Calculated properties

[r²SCAN+SOC] BAl3P3As (Pm, monoclinic): formation enthalpy = -0.44 eV/atom
[LDA] InCd2N (R-3m, rhombohedral) (remark: doubtful: it includes the strain energy of another functional's geometry): formation enthalpy = 0.32 eV/atom